Calculated properties

DFT-PBEsol predicts that randomly placed Al vacancies in Al3Nb (I4/mmm) (D022 structure, 12.0 per 100 lattice sites, or 16% of the Al sites) (remark: the lattice partly rebuilt itself on relaxing; a cell changed shape, which a film might not allow; not fully relaxed) has a typical distance from Nb to the nearest Nb of 3.49 Å, a typical distance from Nb to the nearest Al of 2.64 Å and a typical distance from Al to the nearest Al of 2.67 Å.